Q: What does r²SCAN give for a neutral W-on-Mo antisite in W$_2$MoN$_3$ [P$\bar{6}$m2] (pure-element reservoirs, 24-atom supercell) (remark: doubtful: it includes the strain energy of another functional's geometry)?
A: The E$_f$ is 0.55 eV.

Task: estimate the r2SCAN+D3(BJ)-ATM result for a neutral P-on-Ga antisite (site 4 of 7) in Ga7P3Sb4 [Cm] (42-atom cell, from the pure elements) (remark: doubtful: it includes the strain energy of another functional's geometry).
Answer: E$_f$ 2.13 eV

Q: What does HSE06 give for Si at the B position (next to 3 As and 1 P) in B$_4$NP$_2$As [Cm] (1 in every 16 substituted)?
A: The N(E) within ~0.4 eV of E$_F$ is 0.106 states/eV per atom.

Q: What does HSE06 give for Ag$_2$In$_2$SiS$_6$ [Cc]?
A: The computed widest gap in the density of states around E$_F$ is 2.201 eV and the computed highest occupied to lowest unoccupied eigenvalue gap is 2.201 eV.
As measured, it has an optical gap of 2.0 eV (single crystal, 300 K).

Task: estimate the PBEsol result for the Ba$_2$CdSb$_2$(100) surface [Cmc2$_1$] (film 9.7 angstroms in thickness).
Answer: ionisation energy 3.62 eV

Task: estimate the PBEsol+DMFT result for Al at the Co position (site 3 of 4) in CoFe [P4mm] (1 in every 16 substituted).
Answer: largest long-lived d-shell local moment in the paramagnetic state 2.111 Bohr magnetons and maximum equal-time d-shell moment 2.494 Bohr magnetons

Q: What does r²SCAN give for the MgNbCo$_2$(110) surface [Fm$\bar{3}$m] (film 6.3 angstroms in thickness)?
A: The average nearest-neighbor distance is 2.538 Å, the distance between the top and bottom atomic planes of the slab is 4.785 Å and the minimum nearest-neighbour distance is 2.492 Å.

Task: estimate the PBEsol result for a neutral C interstitial in Hf2Pd9Bi [P4/mmm] (24-atom cell).
Answer: N(E) within ~0.4 eV of E$_F$ 0.414 states/eV per atom